Calculated properties

oxygen vacancy after addition of 2 H in the near-interface region of Al$_{2}$O$_{3}$ (amorphous) on In$_{2}$O$_{3}$(001) (bixbyite), d$_{int}$ = 5.2 Å (in a-Al$_{2}$O$_{3}$, from interface #1) by HSE06 hybrid DFT (remark: one site in one model; one charge is only metastable; this method missed its lab check) → +2/0 transition level above the VBM of bixbyite In$_{2}$O$_{3}$ 3.78 eV